Formula, Symmetry, Functional, Result
Ca2La2Ni2O7, C2/m, r²SCAN+U, largest atomic moment 1.52 μB; magnetisation 0.00 T; lead of parallel spins over the best other order -119 meV per magnetic atom
Cu3(AsO4)2, P-1, DFT-r2SCAN, largest atomic moment 0.69 μB; magnetisation 0.00 T; lead of parallel spins over the best other order -21 meV per magnetic atom
AgP2O6, Pmc21, DFT-r2SCAN, largest atomic moment 0.45 μB; magnetisation 0.00 T; lead of parallel spins over the best other order -81.2 meV per magnetic atom
Li3NiO4, P41212, r²SCAN+U, largest atomic moment 0.81 μB; magnetisation 0.18 T